Computed values

formula  space group  case  theory  remark  result
Si6GeCSn4  Pm, #6  superlattice, 1/1 stacking  DFT-PBEsol  -  density of states within about 0.4 eV of the Fermi level 0.206 states/eV per atom
Pt2SeTe  -  2D slab, bilayer, parallel stacking, Se over Pt  DFT (LDA)  doubtful  work function 4.77 eV
Y2Ir2MgAl  Pmma, #51  superlattice, 1/1 stacking  r²SCAN+rVV10  doubtful: it includes the strain energy of another functional's geometry  energy of formation -0.74 eV/atom
MoSSe  -  2D slab, bilayer, parallel stacking, S above a hollow site  PBE+D3(BJ)  -  lattice constant a 3.216 Å; mean distance to the nearest neighbour 2.446 Å; height between the outermost atoms 9.462 Å; spacing of the two layers' centres 6.219 Å